Computed values

| Crystal | System | Method | Remark | Core-level O 1s binding energy (from the vacuum level of the adsorbate-free surface, calibrated to one measured line) [eV] | Core-level O 1s binding-energy shift (relative to the substrate's own line) [eV] | Initial-state part of the O 1s shift (relative to the substrate's own line) [eV] | Final-state (screening) part of the O 1s shift (relative to the substrate's own line) [eV] |
|---|---|---|---|---|---|---|---|
| hydroxylated monoclinic HfO2 (001) facet with 7.6 μ-OH groups per nm² | surface O atom (bonded to 2 Hf, and to Hf of the adsorbate; 0.7 Å below the adsorbate-free surface's top heavy atom; one of 2 alike) beside the adsorbed product of the step O-Hf(NMe2)3* + H2O → O-Hf(NMe2)2(OH)* + HNMe2 (earlier: Hf(NMe2)4 binds at O-H and loses NMe2 as HNMe2), coverage 0.95 per nm² | r2SCAN ΔSCF on r2SCAN+rVV10 geometries | its lab check passed, but had no case like this; the product may have lower forms | 534.85 | -0.45 | -0.50 | 0.05 |